ordered Ba0.5Ca0.5Te in R-3m, #166 was studied in r²SCAN+rVV10, where its average partial charge on barium by Bader partitioning equals 1.39 e, its average partial charge on calcium by Bader partitioning equals 1.49 e and its average partial charge on tellurium by Bader partitioning equals -1.44 e.

Within r2SCAN, BBi2O5 in Cmc21, #36 is found to have an average partial charge on bismuth by Bader partitioning of 2.11 e, an average partial charge on boron by Bader partitioning of 2.41 e and an average partial charge on oxygen by Bader partitioning of -1.32 e.

Within r²SCAN+rVV10, Bi3Cs3PaSe8 in R-3m, #166 is found to have an average partial charge on cesium by Bader partitioning of 0.79 e, an average partial charge on bismuth by Bader partitioning of 1.20 e, an average partial charge on protactinium by Bader partitioning of 2.09 e and an average partial charge on selenium by Bader partitioning of -1.01 e.

NiSiF6 in P-31c was studied in r²SCAN+U, where its average partial charge on nickel by Bader partitioning equals 1.57 e, its average partial charge on silicon by Bader partitioning equals 3.42 e and its average partial charge on fluorine by Bader partitioning equals -0.83 e.

Within r²SCAN+rVV10, Ag2CaF12 in P-4m2, #115 is found to have an average partial charge on silver by Bader partitioning of 1.98 e, an average partial charge on calcium by Bader partitioning of 1.74 e and an average partial charge on fluorine by Bader partitioning of -0.48 e.

SrZn5 in Cmcm, #63 was studied in r2SCAN, where its average partial charge on strontium by Bader partitioning equals 1.35 e and its average partial charge on zinc by Bader partitioning equals -0.27 e.

BaZnH4 in I41/amd was studied in r2SCAN, where its average partial charge on barium by Bader partitioning equals 1.51 e, its average partial charge on zinc by Bader partitioning equals 0.65 e and its average partial charge on hydrogen by Bader partitioning equals -0.54 e.

Within r2SCAN, Mn5Si3 in I4/mcm is found to have an average partial charge on manganese by Bader partitioning of 0.40 e and an average partial charge on silicon by Bader partitioning of -0.66 e.

B3Ce2Co7 in P6/mmm, #191 was studied in r2SCAN, where its average partial charge on cerium by Bader partitioning equals 1.32 e, its average partial charge on cobalt by Bader partitioning equals -0.18 e and its average partial charge on boron by Bader partitioning equals -0.47 e.

CsCr2ThO8 in P-1 was studied in r²SCAN+U, where its average partial charge on cesium by Bader partitioning equals 0.92 e, its average partial charge on chromium by Bader partitioning equals 2.17 e, its average partial charge on thorium by Bader partitioning equals 2.86 e and its average partial charge on oxygen by Bader partitioning equals -1.02 e.

Within r²SCAN+rVV10, C10H10N12NiO2 in P21/c is found to have an average partial charge on nickel by Bader partitioning of 1.30 e, an average partial charge on carbon by Bader partitioning of 0.67 e, an average partial charge on oxygen by Bader partitioning of -1.25 e, an average partial charge on nitrogen by Bader partitioning of -0.73 e and an average partial charge on hydrogen by Bader partitioning of 0.32 e.

Within r2SCAN, BCNb2 in Cmcm, #63 is found to have an average partial charge on niobium by Bader partitioning of 1.47 e, an average partial charge on boron by Bader partitioning of -1.05 e and an average partial charge on carbon by Bader partitioning of -1.89 e.

BaCeCrO6Sr in P1, #1 was studied in r²SCAN+U, where its average partial charge on barium by Bader partitioning equals 1.57 e, its average partial charge on strontium by Bader partitioning equals 1.63 e, its average partial charge on cerium by Bader partitioning equals 2.29 e, its average partial charge on chromium by Bader partitioning equals 2.10 e and its average partial charge on oxygen by Bader partitioning equals -1.27 e.

Ag5Ga2Mg in I4/mmm, #139 was studied in r2SCAN, where its average partial charge on magnesium by Bader partitioning equals 1.58 e, its average partial charge on silver by Bader partitioning equals -0.31 e and its average partial charge on gallium by Bader partitioning equals -0.01 e.

Within r2SCAN, Au5Mn3 in C2/m, #12 is found to have an average partial charge on manganese by Bader partitioning of 1.01 e and an average partial charge on gold by Bader partitioning of -0.61 e.

Within r²SCAN+rVV10, Cl5HgLiTl2 in Cmc21, #36 is found to have an average partial charge on lithium by Bader partitioning of 0.90 e, an average partial charge on thallium by Bader partitioning of 0.75 e, an average partial charge on mercury by Bader partitioning of 0.94 e and an average partial charge on chlorine by Bader partitioning of -0.67 e.

Within r²SCAN+rVV10, GdKTe2 in R-3m, #166 is found to have an average partial charge on potassium by Bader partitioning of 0.79 e, an average partial charge on gadolinium by Bader partitioning of 1.78 e and an average partial charge on tellurium by Bader partitioning of -1.28 e.

Within r2SCAN, ordered Sr2In0.5Al0.5 in P-1, #2 is found to have an average partial charge on strontium by Bader partitioning of 1.17 e, an average partial charge on indium by Bader partitioning of -2.74 e and an average partial charge on aluminum by Bader partitioning of -1.95 e.

Br8Ca2NaSc in P2/m, #10 was studied in r²SCAN+rVV10, where its average partial charge on sodium by Bader partitioning equals 0.88 e, its average partial charge on calcium by Bader partitioning equals 1.57 e, its average partial charge on scandium by Bader partitioning equals 1.95 e and its average partial charge on bromine by Bader partitioning equals -0.75 e.

Au4Mg in I4/m, #87 was studied in r2SCAN, where its average partial charge on magnesium by Bader partitioning equals 1.66 e and its average partial charge on gold by Bader partitioning equals -0.41 e.

Within r²SCAN+rVV10, ClF2RbSn in Cm, #8 is found to have an average partial charge on rubidium by Bader partitioning of 0.88 e, an average partial charge on tin by Bader partitioning of 1.50 e, an average partial charge on chlorine by Bader partitioning of -0.74 e and an average partial charge on fluorine by Bader partitioning of -0.82 e.

Within r2SCAN, CuPtTa in P-6m2, #187 is found to have an average partial charge on tantalum by Bader partitioning of 1.33 e, an average partial charge on platinum by Bader partitioning of -1.19 e and an average partial charge on copper by Bader partitioning of -0.14 e.

Within r2SCAN, CaLa2Ni in Cmcm, #63 is found to have an average partial charge on calcium by Bader partitioning of 1.11 e, an average partial charge on lanthanum by Bader partitioning of 0.44 e and an average partial charge on nickel by Bader partitioning of -2.00 e.

Within r2SCAN, I6K2O18Pd in R-3, #148 is found to have an average partial charge on potassium by Bader partitioning of 0.90 e, an average partial charge on palladium by Bader partitioning of 1.58 e, an average partial charge on iodine by Bader partitioning of 2.68 e and an average partial charge on oxygen by Bader partitioning of -1.08 e.

Within r2SCAN, C2GaIrV4 in P-6m2, #187 is found to have an average partial charge on vanadium by Bader partitioning of 1.29 e, an average partial charge on iridium by Bader partitioning of -1.02 e, an average partial charge on gallium by Bader partitioning of -0.62 e and an average partial charge on carbon by Bader partitioning of -1.77 e.

Ga4Si2Sr3 in C2/m, #12 was studied in r2SCAN, where its average partial charge on strontium by Bader partitioning equals 1.36 e, its average partial charge on gallium by Bader partitioning equals -0.55 e and its average partial charge on silicon by Bader partitioning equals -0.94 e.

Ag2CuF6Sr in P21/c, #14 was studied in r²SCAN+U, where its average partial charge on silver by Bader partitioning equals 0.77 e, its average partial charge on strontium by Bader partitioning equals 1.71 e, its average partial charge on copper by Bader partitioning equals 1.44 e and its average partial charge on fluorine by Bader partitioning equals -0.78 e.

Within r2SCAN, Ni2RuY3 in P4/mmm, #123 is found to have an average partial charge on yttrium by Bader partitioning of 1.50 e, an average partial charge on nickel by Bader partitioning of -1.40 e and an average partial charge on ruthenium by Bader partitioning of -1.69 e.

BrInTe in P21/c, #14 was studied in r²SCAN+rVV10, where its average partial charge on indium by Bader partitioning equals 0.99 e, its average partial charge on tellurium by Bader partitioning equals -0.40 e and its average partial charge on bromine by Bader partitioning equals -0.59 e.

Within r2SCAN, cubic SeZn is found to have an average partial charge on zinc by Bader partitioning of 0.83 e and an average partial charge on selenium by Bader partitioning of -0.83 e.

Within r²SCAN+rVV10, C18H38N4O8 in P-1 is found to have an average partial charge on carbon by Bader partitioning of 0.43 e, an average partial charge on hydrogen by Bader partitioning of 0.20 e, an average partial charge on oxygen by Bader partitioning of -1.28 e and an average partial charge on nitrogen by Bader partitioning of -1.26 e.

C20H16Cl2N2O4Zn2 in P-1 was studied in r²SCAN+rVV10, where its average partial charge on nitrogen by Bader partitioning equals -1.37 e, its average partial charge on hydrogen by Bader partitioning equals 0.09 e, its average partial charge on zinc by Bader partitioning equals 1.29 e, its average partial charge on carbon by Bader partitioning equals 0.26 e, its average partial charge on oxygen by Bader partitioning equals -1.26 e and its average partial charge on chlorine by Bader partitioning equals -0.69 e.